Simulation summary

According to DFT (PBEsol), a (10-10)-oriented anti-CdI2-type Ag2F surface (thickness t = 7.6 Å) has a work function of 4.9 eV.
At the DFT (PBE) level, a (100)-oriented PdNiSi2 surface in P21 (thickness t = 9.0 Å) shows a work function of 4.9 eV.
At the DFT (PBE) level, the (010) surface of NbWB2 in Amm2 (9.6 Å film) shows a work function of 4.4 eV.
At the DFT (PBEsol) level, an atomically thin sheet of ordered TaVTe0.5Se3.5 (remark: doubtful) shows a work function of 4.9 eV.